{"formula": "low-density amorphous InGaZnO4 (4.75 g/cm³)", "case": "O atom (bonded to 1 In and 2 Ga; 2.88 Å from the defect) at an O vacancy holding one H (charge -1; as H on metal; the missing O was bonded to 2 Ga and 1 Zn; nearest metals Zn at 1.7 Å, Ga at 1.7 Å, Ga at 2.9 Å, Ga at 3.5 Å and In at 3.8 Å)", "xc": "LAK on r2SCAN geometries", "remark": "such values missed their lab check; a learned potential made the glass; metals trap two of the electrons, and in HSE06 such forms are almost never as stable as charge +1", "nuclear quadrupole coupling constant C_Q of ¹⁷O [MHz]": 5.26}
{"formula": "gaseous SnCl(OH)3", "case": "name: chlorotrihydroxotin", "xc": "binary-encounter-Bethe (BEB) theory on Hartree-Fock orbitals with an ωB97M-V threshold", "remark": "not checked against measurements", "electron-impact ionization rate constant (Maxwellian EEDF, T_e = 2 eV) [m³/s]": 1.1e-16, "electron-impact ionization rate constant (Maxwellian EEDF, T_e = 3 eV) [m³/s]": 1.3e-15, "electron-impact ionization rate constant (Maxwellian EEDF, T_e = 5 eV) [m³/s]": 1e-14, "electron-impact ionization rate constant (Maxwellian EEDF, T_e = 10 eV) [m³/s]": 6.4e-14}
{"formula": "Ge (Fd-3m) with P on 1.56% of the Ge sites (6.8×10²⁰ cm⁻³)", "case": "periodic array of neutral dopants, at the undoped r2SCAN lattice, no spin-orbit coupling, conduction band edge taken at L", "xc": "DFT (r2SCAN)", "remark": "not checked against measurements", "undoped-host Γ-valley offset E_Γ − E_c [eV]": -0.062, "conduction valley shift (E_Γ − E_c)_doped − (E_Γ − E_c)_undoped [eV]": -0.019, "height of the valley at 0.81 of the Γ-to-X distance above the bottom of the conduction band in the pure host [eV]": 0.346, "change with doping in the height above the conduction band edge of the valley lying 0.81 of the way from Γ to X [eV]": 0.007}
{"formula": "EtNH2 adsorbed on fluorinated α-Al2O3(0001), with 15.3 bridging F per nm²", "case": "molecularly adsorbed at 0.73 per nm²", "xc": "ωB97M-V//r2SCAN+rVV10", "remark": "not checked against measurements", "ΔE_ads (negative means binding) [eV]": -0.34}
{"formula": "bcc molybdenum (110) junction with an approximately 10 Å thick melt-quenched W2C film at the interface", "case": "3 small samples computed, value for the lowest in energy, bottom layer written first and top layer last, close-packed atomic rows parallel", "xc": "DFT (r2SCAN)", "remark": "a learned potential made the glass; the film has reacted with the leads", "⟨q_Bader⟩ of interlayer W [e]": 0.65, "⟨q_Bader⟩ of interlayer C [e]": -1.56}
{"formula": "the reaction CH3C(CH)CH2* → CH3C(CH)CH* + H* on Al/Rh-terminated RhAl(110)", "xc": "optB88-vdW//rev-vdW-DF2", "remark": "not checked against measurements", "energy change of the surface reaction, each species adsorbed on its own [eV]": 0.12}
{"formula": "Co/o-Hf0.5Zr0.5O2/Co stack in short circuit ((111)-oriented Pca2_1 film, (0001)-oriented metal)", "case": "ordered alloy, 6 cation layers thick, Co (hcp) strained to the film's in-plane lattice, single-domain state, abrupt interfaces, polarization zero at cubic fluorite", "xc": "PBEsol with a finer k-mesh on r2SCAN+rVV10 geometries", "remark": "the same calculation in HSE06 missed its lab check", "n-type Schottky barrier with polarisation pointing away from the interface [eV]": 1.39, "n-type Schottky barrier with polarisation pointing towards the interface [eV]": 1.38, "hole SBH at the interface on the tail side of the polarization vector [eV]": 2.63, "depth of the valence-band maximum below the electrode Fermi level (P toward the interface) [eV]": 2.65}
{"formula": "the gas-phase dissociative ionization e⁻ + InMeBr2 → InMeBr + Br⁺ + 2 e⁻", "xc": "CCSD(T)//ωB97X-D3(BJ)", "remark": "not checked against measurements", "thermodynamic threshold (T = 0 K) [eV]": 15.09}
{"formula": "gas-phase reaction ZnEt2(CO) → ZnEt2 + CO", "xc": "PBE0-D3(BJ)", "remark": "a ligand is only loosely held", "Zn-C bond distance to the departing ligand in the reactant complex [Å]": 3.067, "total Mayer-Wiberg bond order to the leaving ligand": 0.00, "atoms-in-molecules (AIM) charge on the leaving ligand in the reactant [e]": 0.01, "vertical electronic dissociation energy (unrelaxed fragments) [kJ mol⁻¹]": 11}
{"formula": "AlN(10-10), with one NH2 on each top Al and one H on each top N", "case": "reaction N-AlMe2* + H → N-AlMe* + CH4 (ligand's removal by a hydrogen atom; following N-H* + AlMe3 → N-AlMe2* + CH4; the grafted Al is bonded to one N and one NH2 of the surface), 0.93 nm² cell", "xc": "r2SCAN+rVV10", "remark": "not checked against measurements", "activation energy with respect to the adsorbed reactant [eV]": 0.91, "apparent barrier referenced to separated reactants [eV]": 0.63, "reverse reaction barrier relative to the adsorbed product state [eV]": 2.06}
{"formula": "a shorted capacitor of tetragonal (P4mm) PbTiO3 (001) between Pt(001) electrodes", "case": "17 cation planes thick, ending in PbO, fcc Pt strained to fit the film, single domain, with Ba in place of all the outermost cations at its top interface, polarized away from the top interface", "xc": "TASK on r2SCAN+rVV10 geometries", "remark": "not checked against measurements; an interface reacted", "shift in the top-electrode electron injection barrier, referenced to the stoichiometric interface [eV]": 0.27}
{"formula": "gas-phase reaction AlHCl2 → AlHCl + Cl", "xc": "a collision-limit estimate on r2SCAN-D4//PBE0-D3(BJ) with Lindemann falloff", "remark": "not checked against measurements", "decadic logarithm of the maximum rate coefficient in s⁻¹ at 300 °C in 100 Pa of N2": -30.8}
{"formula": "4H-silicon carbide", "case": "B-for-C substitution (BC), 4H polytype, charge 0, spin 1/2, on the quasi-cubic site of C, about C1 symmetry, nucleus: Si with 3 C at 1.87 to 1.91 Å and 1 B at 1.97 Å, 1.97 Å from the atom with the most spin", "xc": "PBEsol on HSE06 geometries", "remark": "the isotropic part lacks core polarization", "²⁹Si Fermi contact term [MHz]": -14.7, "b(²⁹Si) (A∥ = a + 2b) [MHz]": -10.9}
{"formula": "amorphous In-Ga oxide (In:Ga = 1:1)", "case": "O atom (neighbours Ga at 1.90 Å (which has 4 O), Ga at 2.01 Å (5 O), Ga at 2.08 Å (6 O), In at 2.25 Å (6 O); 3.87 Å from the defect) at interstitial H (charge -1; as H on metal; nearest metals In at 1.9 Å, In at 2.3 Å, In at 2.7 Å, In at 3.2 Å and Ga at 3.4 Å)", "xc": "r2SCAN ΔSCF", "remark": "not checked against measurements; a learned potential made the glass; usually not the lowest form at this charge; without the cell's charged background, about 0.2 eV higher per unit of positive charge", "XPS chemical shift ΔE_b of the O 1s level relative to its mean in the defect-free film [eV]": 0.19}
{"formula": "clean (110) surface of molybdenum", "case": "reaction [C2H3N3]* + Mo(CO)6 → [C2H3N3]Mo(CO)5* + CO at a full inhibitor layer of 1,2,4-triazole (bound by triazole → C2H3N3*; 2.6 per nm²), A = 1.54 nm² per cell", "xc": "rev-vdW-DF2//r2SCAN+rVV10", "remark": "not checked against measurements", "reaction energy before product desorption, relative to the separated reactants [eV]": -1.34, "overall energy change of reaction from isolated reactants to isolated products [eV]": 0.15}
{"formula": "silicon", "sg": "Fd-3m, cubic", "case": "knocked-on silicon atom, single 15.7 eV recoil event, 4 Si nearest neighbours, 144-atom supercell at 0 K, initial velocity ~3° from [100] and 52° from the vector to one of those neighbours, aimed to miss the Si atom 1.4 Å ahead by 1.9 Å", "xc": "PBEsol on r2SCAN geometries", "remark": "not checked against measurements", "maximum potential energy along the trajectory relative to the perfect crystal [eV]": 11.95}
{"formula": "reaction H2* + I* → HI* + H* on Al3Ta(110)", "xc": "non-spin-polarized r2SCAN+rVV10//rev-vdW-DF2 in VASP", "remark": "the same calculation in rev-vdW-DF2 missed its lab check; these minima needn't be the lowest", "forward activation energy from the local minimum immediately preceding the transition state [eV]": 1.595, "reverse activation barrier from the local minimum immediately after the transition state [eV]": 0.000}
{"formula": "the aqueous cleavage of the Si-Si bond of Si(OSiH3)(SiH3)2-SiH3 (a cluster model of silicon under its native oxide) by OH⁻", "case": "3 further explicit waters, etchant at 1 mol/L, associative path", "xc": "ωB97M-V/C-PCM//B3LYP-D4", "remark": "this method missed its lab check", "complexation free energy at 25 °C (reactant complex minus separated reactants) [kJ mol⁻¹]": 41.3, "relative free energy ΔG of the adduct IM1 at 25 °C (separated reactants taken as zero) [kJ mol⁻¹]": 7.9, "relative Gibbs energy of TS2 (Si-Si cleavage, 25 °C, separated reactants = 0) [kJ mol⁻¹]": 28.8, "G(INT2) − G(separated reactants) at 25 °C (bond broken, new group on the center) [kJ mol⁻¹]": 2.7, "G(product complex) − G(separated reactants) at 25 °C [kJ mol⁻¹]": -104.3}
{"formula": "YOsB4", "sg": "Pbam, orthorhombic", "case": "r2SCAN-optimized geometry with lattice parameters c < a < b", "xc": "r2SCAN with spin–orbit coupling + Boltzmann transport with a constant mean free path", "remark": "the same calculation in r2SCAN missed its lab check", "1/(e·abs(mean R_H)) at 295 K [×10²² cm⁻³]": 0.710, "Hall-effect mobility at 295 K per nm of carrier mean free path [cm² V⁻¹ s⁻¹]": 2.77}
{"formula": "Ru/o-Hf0.5Zr0.5O2/Ru stack in short circuit ((111)-oriented Pca2_1 film, (0001)-oriented metal)", "case": "abrupt monodomain MFM stack, ordered alloy of 6 cation layers, hcp Ru strained to the ferroelectric, 1/2 additional H per terminal cation at the top electrode, P taken relative to cubic fluorite and pointing toward that electrode", "xc": "PBEsol with a finer k-mesh on r2SCAN+rVV10 geometries", "remark": "the same calculation in HSE06 missed its lab check", "n-type Schottky barrier with polarisation pointing away from the interface [eV]": 1.57, "n-type Schottky barrier with polarisation pointing towards the interface [eV]": 1.65, "hole SBH at the interface on the tail side of the polarization vector [eV]": 2.46, "depth of the valence-band maximum below the electrode Fermi level (P toward the interface) [eV]": 2.38}
{"formula": "P on the Al site at the coincidence interface between RuAl(110) and Ti-terminated TiN(111)", "case": "1 solute per 1.64 nm², 13:21 surface unit cell match, twist angle 11.3°, TiN strain 1.7% and -1.2%", "xc": "DFT (r2SCAN)", "remark": "this method missed its lab check; an idealized interface, with no sites tried inside the TiN; the conductor would break within itself first", "Rice-Wang ΔW_sep per solute, solute retained on the cleaved TiN surface (< 0 embrittling) [eV]": 1.79, "change in Griffith work of interfacial separation due to the solute, per unit area, solute on the TiN free surface after cleavage [J m-2]": 0.18}
{"formula": "reaction B(SiH3)Cl2⁺(g) → B(SiH3)Cl⁺(g) + Cl(g)", "xc": "ωB97M-V//ωB97X-D3(BJ)", "remark": "not checked against measurements", "energy change on dissociation at 0 K [eV]": 2.16}
{"formula": "clean (110) surface of tungsten", "case": "bis(cyclopentadienyl)dimethylhafnium adsorbed on a full inhibitor layer of aniline (bound by aniline → C6H6N* + ½ H2; 2.0 per nm²), A = 1.48 nm² per cell", "xc": "r2SCAN+rVV10", "shortest adsorbate–surface C–W distance (C of the adsorbate, W of the surface) [Å]": 2.70, "Δz of the precursor's Hf from the undisturbed layer's top heavy atom, positive above it [Å]": 2.5, "net Bader charge on the adsorbed molecule [e]": -0.08}
{"formula": "gaseous CH3CCl3", "case": "name: 1,1,1-trichloroethane", "xc": "PBE0-D3(BJ)//ωB97X-D3(BJ)", "remark": "not checked against measurements", "adiabatic IE to a weakly bound cationic complex of fragments [eV]": 10.53, "EA_ad (anion is a loosely bound fragment complex) [eV]": 0.95, "negative-ion vertical detachment energy (ion made up of loosely held fragments) [eV]": 3.71}
{"formula": "Pd(111) with one Pd atom 2.3 Å below the surface replaced by Mg", "xc": "rev-vdW-DF2", "vertical position of Mg above the clean surface's outermost atoms [Å]": -2.20, "shift of Mg from its lattice site [Å]": 0.07, "r(Mg–nearest Pd) [Å]": 2.72, "net Bader charge of Mg [e]": 1.55, "maximal displacement magnitude among host atoms [Å]": 0.02}
{"formula": "cubic diamond (carbon)", "case": "H in an interstitial position neighboring a vacancy (H_i–V_C), charge -1, spin 1, about C3v symmetry, nucleus: C with 3 C at 1.49 to 1.50 Å, with the most spin, mean of 3 alike", "xc": "DD-PBE0 on HSE06 geometries", "¹³C isotropic hyperfine parameter a_iso [MHz]": 110, "anisotropic ¹³C HFC A_aniso (A∥ = A_iso + 2A_aniso) [MHz]": 27.2, "Voronoi spin population of the atom [electrons]": 0.482}
{"formula": "amorphous 4:2:3 indium-gallium-zinc oxide", "case": "In atom (bonded to 4 O at 2.03 to 2.07 Å), non-defective cell, melt-quench realization 6", "xc": "HSE06 on r2SCAN geometries", "remark": "such values missed their lab check, which had only other elements; a learned potential made the glass", "¹¹⁵In quadrupolar coupling constant C_Q [MHz]": 55}
{"formula": "rock-salt niobium carbide", "xc": "rev-vdW-DF2", "remark": "not checked against measurements", "Gibbs formation energy at 200 °C, harmonic phonons [eV atom⁻¹]": -0.639, "Gibbs formation energy at 300 °C, harmonic phonons [eV atom⁻¹]": -0.638, "Gibbs formation energy at 400 °C, harmonic phonons [eV atom⁻¹]": -0.637}
{"formula": "amorphous SiOCN with 11% H (modelled as Si40O40N18C10H14)", "case": "reaction Si-O + H2O → Si-OH + H-O of one molecule with one Si-O bond, at one 1.65 Å bond picked for a low transition state, with the attacked Si bonded to 2 O and 2 N, and the leaving O to 2 Si at an angle of 134° to the bond", "xc": "r2SCAN+rVV10", "remark": "this method missed its lab check on reaction energies; the glass is a bond-switching model", "reaction energy relative to the gas-phase molecule and the pristine glass (negative = exothermic) [eV]": -0.94}
{"formula": "the gas-phase insertion SiBr4 + SiCl2 → SiBr3SiBrCl2", "xc": "PW6B95-D3(BJ)//ωB97X-D3(BJ)", "ΔH of reaction at 298 K [kJ mol⁻¹]": -152.1}
{"formula": "β-Si3N4(0001) with 6.0 NH2 and 6.0 NH per nm²", "case": "reaction N-H* + SiH2Cl2 → N-SiHCl2* + H2 (first ligand exchange), 1.50 nm² cell", "xc": "r2SCAN+rVV10", "remark": "this method missed its lab check on barriers; other bonds change too", "ΔE‡ relative to the adsorbed reactants [eV]": 1.17, "E(TS) − E(separated reactants) [eV]": 0.59, "reverse barrier height measured from the adsorbed product state [eV]": 1.69, "largest energy rise from any state to any later state along the reaction coordinate, including product desorption [eV]": 1.17}
{"formula": "B-doped wurtzite Ga0.75Sc0.25N with B on 8.33% of cation sites", "case": "stress-free, single Ga32Sc12B4N48 special quasirandom structure, collective polarization reversal through the hexagonal-BN-like intermediate", "xc": "DFT (r2SCAN)", "remark": "the same calculation in r2SCAN+rVV10 missed its lab check; real films switch at far lower fields", "ideal coercive field from the steepest point of the switching energy profile, forward [MV/cm]": 24.2, "intrinsic E_c from the steepest slope of the path (backward) [MV/cm]": 27.6}